Calculated properties

Crystal & Symmetry & Case & Functional & Remark & Result \\
\hline
SnGaInPt$_{3}$La$_{3}$ & Pm, no. 6 & - & HSE12s & - & theoretical band gap 0.0 eV \\
InIr$_{4}$Ca$_{2}$Ge$_{3}$ & P$\bar{4}$m2, no. 115 & - & r2SCAN-L & - & density of states within about 0.4 eV of the Fermi level 0.425 states/eV per atom \\
AlRbSbH & R3m, no. 160 & - & HSE06 hybrid DFT & doubtful & mean electron effective mass 0.38 electron masses \\
Sn$_{3}$HfS$_{7}$Se & R3m, no. 160 & Sb$_{\mathrm{Sn}}$ center, 1 out of 12 & r2SCAN meta-GGA & - & substitution energy 0.9 eV \\
(110) ZnCoMn$_{2}$ surface & P4mm, no. 99 & 6.0 Å thick film & GGA-PBEsol & - & net magnetic moment 1.4 μB per atom \\
TiHf3Se8 & P2/m & - & r2SCAN+D3(BJ) & doubtful & mean electron effective mass 0.46 electron masses \\
(001) Rh$_{2}$MgSi surface & Cmcm, no. 63 & 10.5 Å thick film & r2SCAN meta-GGA & - & work function 4.0 eV \\
AuPd$_{14}$Mn & P4/mmm, no. 123 & Cu$_{\mathrm{Pd}}$ center (site 3 of 5), 1 out of 28 & r2SCAN meta-GGA & - & density of states within about 0.4 eV of the Fermi level 1.156 states/eV per atom; spin polarisation near the Fermi level -21.25 %; largest spin moment on one atom 4.326 μB \\